## MgCu5Al7 (Imm2)
DFT (r2SCAN) results
plasma energy: 5.24 eV
rms electron group velocity at EF: 7.68 ×10⁵ m/s
resistivity–mean free path product (ρλ): 14.6 ×10⁻¹⁶ Ω m²
lowest free-carrier plasma energy: 4.94 eV
highest plasma frequency ωp in any direction: 5.71 eV
ρλ along the most favorable axis: 13.0 ×10⁻¹⁶ Ω m²

## ZnGa4 (Fmmm)
DFT (r2SCAN) results
plasma energy: 11.63 eV
rms electron group velocity at EF: 15.7 ×10⁵ m/s
resistivity–mean free path product (ρλ): 5.98 ×10⁻¹⁶ Ω m²
lowest free-carrier plasma energy: 11.02 eV
highest plasma frequency ωp in any direction: 12.57 eV
ρλ along the most favorable axis: 5.10 ×10⁻¹⁶ Ω m²

## SrIn2Sn6 (Cmmm)
DFT (r2SCAN) results
plasma energy: 5.52 eV
rms electron group velocity at EF: 9.13 ×10⁵ m/s
resistivity–mean free path product (ρλ): 16.0 ×10⁻¹⁶ Ω m²
lowest free-carrier plasma energy: 4.40 eV
highest plasma frequency ωp in any direction: 7.19 eV
ρλ along the most favorable axis: 10.5 ×10⁻¹⁶ Ω m²

## Mg2Au4Zn (C2/m)
DFT (r2SCAN) results
plasma energy: 6.89 eV
rms electron group velocity at EF: 10.1 ×10⁵ m/s
resistivity–mean free path product (ρλ): 11.4 ×10⁻¹⁶ Ω m²
lowest free-carrier plasma energy: 6.03 eV
highest plasma frequency ωp in any direction: 7.56 eV
ρλ along the most favorable axis: 9.50 ×10⁻¹⁶ Ω m²